formula & symmetry & method & remark & calculated smallest direct gap [eV] & calculated electronic band gap E$_{g}$ with SOC included [eV] \\
\hline
Tm3YO6 & Pm & HSE06 & 4f levels left out & 5.66 & 5.64 \\